DFT results

DFT (r2SCAN) run on CuPr2Rh2 in Cmce, (021)-oriented surface finished: surface energy σ = 1.24 J m⁻²